| Crystal | System | Theory | Remark | Result |
|---|---|---|---|---|
| InGaZnO4 quenched into the amorphous state at 270 K ps⁻¹ | O atom (neighbours Zn at 1.86 Å (which has 3 O), Ga at 1.92 Å (4 O), Zn at 2.14 Å (5 O), In at 2.27 Å (5 O); 3.47 Å from the defect) at an O vacancy (charge +2; the missing O was bonded to 1 In and 2 Zn; nearest metals Zn at 2.6 Å, Zn at 2.7 Å, In at 3.1 Å, Zn at 3.5 Å and Ga at 3.6 Å) | LAK on r²SCAN geometries | such values missed their lab check; a learned potential made the glass; includes a lasting rearrangement of the glass | ¹⁷O quadrupolar coupling constant C_Q 2.92 MHz; electric-field-gradient (EFG) asymmetry η 0.36 |
| the gas-phase dissociation Rh(OH) → Rh + OH | - | ωB97M-V//ωB97X-D3(BJ) | not checked against measurements; a ground state's spin is unsure; an atom's spin-orbit lowering may be too small | ΔE_diss(0 K) 3.22 eV |